We ran DFT-r2SCAN on Ti5Mn4In (P4/mmm) and found that its minimum Ti–Mn interatomic distance is 2.53 Å and its minimum Ti–In interatomic distance is 2.95 Å.